monoclinic hafnium oxide [P2_1/c, no. 14], calcium-lithium pair (Ca_Hf–Li_i), charge 0, spin 1/2, about C1 symmetry, nucleus: O with 2 Hf at 2.07 to 2.12 Å, 1 O at 2.29 Å and 1 Ca at 2.36 Å, with the most spin by r2SCAN on HSE06 geometries (remark: this charge is never the stable one) => ¹⁷O quadrupole coupling constant -8.97 MHz, local spin population from Voronoi analysis 0.528 electrons